Simulation summary

[DFT-PBE] Nb2MoN3 in P-3m1, #164: volume = 10.6 Å³/atom